With PBEsol + Kubo-Greenwood, we obtain for randomly placed interstitial O atoms in vanadium disilicide (P6_222) (defect-to-lattice-site ratio 5.8:100, initial spin moments aligned parallel, no thermal displacements, directional average) (remark: not checked against measurements; the host has few or slow carriers, so it may be off severalfold; the interstitials may not be on their most stable site; another site could change it twofold or more; not fully relaxed) a single-spin-channel residual resistivity ρ_0 (spin parallel to the initial magnetisation) of 400 μΩ-cm and a spin-down residual resistivity (spin antiparallel to the initial moments) of 390 μΩ-cm.
With r2SCAN + Kubo-Greenwood on PBEsol geometries, we obtain for amorphous Co65Mo35 (melt-quenched, begun with parallel moments, atoms at rest) (remark: the same calculation in PBEsol missed its lab check on glasses; this functional tends to overestimate metals' moments; a learned potential made the glass) a ρ_res of the spin channel aligned with the starting moments alone of 250 μΩ-cm and a residual resistivity of the spin channel antiparallel to the starting moments of 270 μΩ-cm.